Computed values

Mg₈PSe₇ (Immm), close pair; r2SCAN+D3(BJ) (remark: doubtful: it includes the strain energy of another functional's geometry); energy change ΔE on forming the pair from isolated defects -0.796 eV
Ta7Mo (Cmmm); rev-vdW-DF2; near-Fermi-level density of states (DOS, window half-width ≈ 0.4 eV) 1.193 states/eV per atom